{"compound": "In2Se3-down on GaS", "method": "r²SCAN+rVV10 with HSE06 band edges", "remark": "this method failed a lab check: barrier for holes", "valence band offset of GaS with respect to In2Se3-down [eV]": -1.33}
{"compound": "1L-TiNBr/1L-GaS", "method": "r²SCAN+rVV10 with HSE06 band edges", "remark": "this method failed a lab check: barrier for holes", "valence band offset of GaS with respect to TiNBr [eV]": 0.132}